Simulation summary

With HSE06, we obtain for an ordinary Ge–Ge bond carrying an added O atom near the GeO2/Ge(001) interface, with the GeO2 nitrided (1.1 Å deep in Ge, measured from interface 2) (remark: one site in one model; one charge is only metastable; the defect moves or rebonds away from this site; its rebonding leaves an atom further out short of a bond; this method missed its lab check) a transition level above valence band of Ge (+2/0) of -0.46 eV.

With HSE06 on r²SCAN+rVV10 geometries, we obtain for AbC/AbC-stacked ZrSSe over SnS2 (S, Zr and Se planes from the bottom up) (stacking listed bottom to top, anions in uppercase, layers strained to a common in-plane lattice constant) (remark: not checked against measurements) a valence band maximum relative to the vacuum above (at Γ) of -6.381 eV, a share of the valence band maximum on layer 1 from the bottom of 0.00 %, a share of the valence band maximum on layer 2 from the bottom of 100 %, a conduction band minimum relative to the vacuum above (at M) of -5.161 eV, a share of the conduction band minimum on layer 1 from the bottom of 35 % and a share of the conduction band minimum on layer 2 from the bottom of 65 %.

Calculations on an ordered monolayer of the amine C6H7N (R-NH2 → RNH2*, R = phenyl) on adsorbate-free monoclinic ZrO2(-111) surface (4.51 molecules/nm², 2 per cell) with rev-vdW-DF2 (remark: this kind of calculation missed its lab check; such tilts were far too large) yield a mean tilt of the tails from the surface normal of 29 degrees.

With r2SCAN, we obtain for F-doped amorphous In-Ga-O (one F_O, In:Ga = 3:1) (total charge +1, fluoride configuration, first shell of F: 3 In at 2.20, 2.23 and 2.34 Å) (remark: a learned potential made the glass) a highest harmonic wavenumber of the defect's atoms, with the host held of 380 cm-1 and a Bader charge of that F of -0.80 e.

Calculations on the reaction B-N-H* + AlCl3 → B-N-AlCl2* + HCl (next cycle's ligand exchange; following N-H* + BCl3 → N-BCl2* + HCl and then N-BCl2* + NH3 → N-BCl(NH2)* + HCl and then N-BCl(NH2)* + NH3 → N-B(NH2)2* + HCl; the grafted B is bonded to one NH of the surface) on β-Si3N4(0001) with respective NH2 and NH surface densities of 6.0 and 6.0 nm⁻² (1.50 nm² surface cell) with rev-vdW-DF2//r²SCAN+rVV10 (remark: r2SCAN+rVV10 missed its lab check on barriers) yield an activation barrier (from the adsorbed state) of 0.76 eV, a transition-state energy (relative to the separated reactants) of -1.29 eV, a reverse barrier (from the adsorbed products) of 0.03 eV and an overall barrier (largest rise from any state to a later one, desorption included) of 1.17 eV.

With LAK ΔSCF on r²SCAN geometries, we obtain for an In atom (with a share of the trapped electrons; neighbours O at 2.10, 2.12 and 2.21 Å; nearest metal In at 2.85 Å; 2.49 Å from the defect) at interstitial H (charge -1; as a hydroxyl; nearest metals Zn at 2.4 Å, In at 2.5 Å, Zn at 2.6 Å, In at 2.8 Å and In at 3.1 Å) in amorphous oxide of In and Zn in the atomic ratio 2:1 (remark: not checked against measurements; a learned potential made the glass; metals trap two of the electrons, and in HSE06 such forms are almost never as stable as charge +1; includes a lasting rearrangement of the glass; without the cell's charged background, about 0.2 eV higher per unit of positive charge) a core-level In 3d binding-energy shift (relative to its element's mean in the defect-free film) of -0.01 eV.

Calculations on the reaction As (adatom) + P (top layer) → As (top layer) + P (adatom) (an adatom's exchange into the top layer) on clean (110) surface of InP (surface cell area 1.47 nm²) with RPBE//r²SCAN+rVV10 (remark: not checked against measurements) yield a reaction energy of 0.16 eV.

With PBEsol ΔSCF on r²SCAN geometries, we obtain for a Hf atom (bonded to 5 O at 2.05 to 2.22 Å; 2.1 Å from the defect's centre; 2.8 Å into the monoclinic HfO2(001) from the electrode's outer plane) at an O vacancy (4.5 Å into the monoclinic HfO2(001) from the electrode's outer plane) in a stack of MIM structure with a monoclinic HfO2(001) dielectric and TiN(111) electrodes (remark: atoms' shifts narrowly missed their lab check; one small model of the interface; without the defect, a final state screened by an electron from the metal, up to 1 eV under the poorly screened one; a final state screened by an electron from the metal, up to 1 eV under the poorly screened one; the frozen core made Hf's shifts 21% too large in test molecules) a core-level Hf 4f binding-energy shift (relative to the same atom without the defect) of -0.36 eV, an initial-state part of the Hf 4f shift (relative to the same atom without the defect) of -0.21 eV and a final-state (screening) part of the Hf 4f shift (relative to the same atom without the defect) of -0.15 eV.

Calculations on an O atom (of a hydroxyl; neighbours Ga at 1.93 Å (which has 5 O), Ga at 1.93 Å (4 O); H at 0.970 Å; 0.97 Å from the defect) at interstitial H (charge +1; as a hydroxyl; nearest metals Ga at 2.5 Å, Ga at 2.5 Å, Zn at 2.9 Å, In at 3.0 Å and In at 4.0 Å) in amorphous multicomponent oxide with In, Ga and Zn cations in a mole ratio of 1:2:1 (broadened by 1 eV, energy scale aligned to the experimental peak of ZnO) with r²SCAN with half a core hole (remark: not checked against measurements; a learned potential made the glass; includes a lasting rearrangement of the glass) yield a peak cross-section of the O K-edge absorption (the only peak) of 1.70 Mb.

With HSE06 (partly with r²SCAN force constants) + T-matrix and Boltzmann transport, we obtain for a chlorine substitutional on phosphorus (Cl_P) in zincblende GaP (1×10²⁰ cm⁻³ neutral defects, Cl displaced from the lattice site after relaxation) (remark: the same calculation in r2SCAN missed its lab check; rough, as an atom is too loosely held to be harmonic) a mean phonon-defect scattering rate from the mass change alone (0.5 THz) of 3.6e-05 ns⁻¹, a mean phonon-defect scattering rate from the mass change alone (1 THz) of 0.00062 ns⁻¹, a mean phonon-defect scattering rate from the mass change alone (1.5 THz) of 0.0037 ns⁻¹, a mean phonon-defect scattering rate from the mass change alone (2 THz) of 0.015 ns⁻¹ and a mean phonon-defect scattering rate from the mass change alone (3 THz) of 0.16 ns⁻¹.

With r²SCAN+rVV10, we obtain for the band of the Si-Cl stretch of Cl bonded to Si (2 modes per cell) at the reacting site after the step HfCl3* → HfCl2* + Cl* (earlier: HfCl4 dissociates at its bond to Cl) on clean (100) face of silicon with p(2×2)-ordered buckled dimers (1.2 nm² supercell) (remark: the product may have lower forms) a mean length of the stretching bonds of 2.074 Å and a Cartesian force constant between the bond's two atoms (along the bond) of 13.7 eV/Å².

Calculations on the ligand transfer O* + BF3 → O-BF2* + F*, which hands F to a top Y atom (originally bonded to 5 O) on bare bixbyite-type Y2O3(111) (surface unit cell of 1.94 nm²) with transition-state theory on HSE06-D3(BJ)//r²SCAN+rVV10 (remark: not checked against measurements; the ligand ends on another atom) yield a log10 of the rate constant of crossing the barrier in s⁻¹ (from the adsorbed state, 150 °C) of 7.1, a log10 of the rate constant of crossing the barrier in s⁻¹ (from the adsorbed state, 250 °C) of 8.4 and a log10 of the rate constant of crossing the barrier in s⁻¹ (from the adsorbed state, 350 °C) of 9.3.